Computed values

At the r2SCAN on HSE06 geometries level, a complex of a sulfur-on-carbon substitution and a titanium-on-silicon substitution (SC–TiSi) in 4H-SiC [P63mc] (4H polytype, charge +1, spin 1/2, on the quasi-cubic site of C and the quasi-cubic site of Si, about Cs symmetry, nucleus: C with 3 Si at 1.83 to 1.87 Å and 1 Ti at 1.97 Å, 1.97 Å from the atom with the most spin) (remark: not fully relaxed) shows a net spin on the atom (in its Voronoi cell) of -0.012 electrons.

According to r2SCAN on HSE06 geometries, W on Hf's site next to a vacancy of O in monoclinic HfO2 [P21/c] (charge +1, spin 1/2, on the O site with 4 Hf at a mean 2.20 Å, about C1 symmetry, nucleus: Hf with 7 O at 2.03 to 2.25 Å, 3.34 Å from the atom with the most spin) has a net spin on the atom (in its Voronoi cell) of 0.002 electrons.